First-principles data

crystal & symmetry & method & result \\
\hline
tetragonal ScCu$_{12}$ & No. 139 & r2SCAN & bulk modulus 145 GPa \\
monoclinic CaFeSiO$_4$·H$_2$O & No. 9 & r²SCAN+U & mean Bader charge (Ca) 1.64 e; mean Bader charge (Fe) 1.44 e; mean Bader charge (H) 0.63 e; mean Bader charge (Si) 3.30 e; mean Bader charge (O) -1.53 e \\
trigonal AgTeSeO$_6$ & No. 163 & HSE06 & computed band gap 0.00 eV \\
orthorhombic Sc$_2$IrPtAl$_4$ & No. 38 & r2SCAN & absorption of a small sphere in water (400 to 700 nm) 18 μm²/μm³; absorption of a small sphere in water (700 to 1350 nm) 5.3 μm²/μm³ \\
Zr2Pd2Ag2InAl & P-4m2 & r2SCAN & electrons per atom (filled shells, Zr 4d) 3.1; band centre from the Fermi level (filled shells, Zr 4d) -2.37 eV; electrons per atom (filled shells, Pd 4d) 9.2; band centre from the Fermi level (filled shells, Pd 4d) -3.44 eV; electrons per atom (filled shells, Ag 4d) 9.7; band centre from the Fermi level (filled shells, Ag 4d) -5.62 eV \\
CsAsP2O8 & R-3 & r²SCAN shifted to the HSE06 gap & refractive index at long wavelengths 1.64; electronic permittivity 2.68; refractive index at 589 nm 1.65; birefringence at long wavelengths 0.036; birefringence at 589 nm 0.041; Abbe number 56 \\
tetragonal Pt$_9$Si$_2$Sb & No. 123 & r2SCAN & resistivity times mean free path along worst axis 33.6 ×10⁻¹⁶ Ω m² \\
orthorhombic CuPd$_2$PtO$_6$ & No. 65 & r²SCAN+U & permittivity at 633 nm (ε1) 12; permittivity at 633 nm (ε2) 10 \\